DFT results

monoclinic HfO2 (space group P21/c), vacancy of O next to a vacancy of O, charge +1, spin 1/2, on the O site with 4 Hf at a mean 2.20 Å and the O site with 3 Hf at a mean 2.08 Å, about C1 symmetry by PBEsol on HSE06 geometries => net spin magnetization summed over all Hf sites 0.71 electrons, net spin magnetization summed over all O sites 0.29 electrons